Simulation summary

1. diamond cubic elemental silicon [Fd-3m], Se_Si, charge +1, spin 1/2, about Td symmetry, nucleus: Si with 4 Si at 2.36 Å, 4.5 Å from the atom with the most spin, mean of 6 alike: HSE06 (remark: the isotropic part lacks core polarization) isotropic HFCC of ²⁹Si -4.37 MHz, ²⁹Si anisotropic hyperfine parameter b (with A∥ = a + 2b) 0.08 MHz
2. β-Si3N4 [P63/m], Mg on Si's site next to O on N's site, charge +1, spin 1, on the N site with 3 Si at a mean 1.74 Å, about C1 symmetry, nucleus: Si with 4 N at 1.71 to 1.74 Å, 1.74 Å from the atom with the most spin: r²SCAN on HSE06 geometries (remark: the isotropic part lacks core polarization) isotropic HFCC of ²⁹Si 14.2 MHz, ²⁹Si anisotropic hyperfine parameter b (with A∥ = a + 2b) -0.13 MHz